compound, space group, theory, remark, formation energy [eV per atom], lab value
Nb2W4Mo3, P-3m1, BLYP, doubtful: it includes the strain energy of another functional's geometry, 0.0, -
Cu₃AgTiTe₄, I222, PET-OMat-S (machine-learned potential), -, -0.3, -
VB, Pnma, LDA, doubtful: it includes the strain energy of another functional's geometry, -0.9, VB (Cmcm): formation enthalpy -138.49 kJ/mol (298 K)
Nb₅Ru₃, Cmmm, TPSS, doubtful: it includes the strain energy of another functional's geometry, -0.2, -
MgAu7Al2, I4/mmm, HSE06, doubtful: it includes the strain energy of another functional's geometry, -0.3, -
Y₄NiRu₃Ga, Cm, mBEEF, doubtful: it includes the strain energy of another functional's geometry, -0.5, -
SrZn₄Ge₃, P4/mmm, optB88-vdW, doubtful: it includes the strain energy of another functional's geometry, -0.2, -
ordered SnTe₀.₂₅Se₀.₇₅, Pm-3m, LDA, -, -0.4, -
HfZr₂Se₃S₃, Cm, r²SCAN-L, doubtful: it includes the strain energy of another functional's geometry, -1.6, -
Hg2Zn2S3Se, Cm, r2SCAN, -, -0.6, -
YURh₄B₄C₂, Cmmm, PBEsol, -, -0.5, -
Sc2Pd, Fd-3m, SevenNet-0+D3(BJ) (machine-learned potential), -, -0.7, -
Sr2Pd3CuZn4, P-4m2, r2SCAN, -, -0.5, -
Zr₄I₈Br₃Cl, Cm, r²SCAN+D3(BJ), -, -1.5, -
AgGe2As3, Cc, LDA, doubtful: it includes the strain energy of another functional's geometry, 0.1, -
CrCo₅, Cm, MACE-MPA-0 (machine-learned potential), -, 0.1, -